DFT results

Crystal & System & Method & Remark & C_Q(¹⁷O) [MHz] & EFG asymmetry parameter η \\
\hline
a-InGaZnO$_{4}$ obtained at a quenching rate of 270 K ps⁻¹ & O atom (bonded to 2 Ga and 1 Zn; 3.56 Å from the defect) at an O vacancy (charge +2; the missing O was bonded to 1 Ga and 2 Zn; nearest metals Ga at 2.0 Å, Ga at 3.0 Å, Zn at 3.0 Å, Zn at 3.0 Å and Ga at 3.1 Å) & DFT-r2SCAN & such values missed their lab check; a learned potential made the glass; includes a lasting rearrangement of the glass & 3.68 & 0.76 \\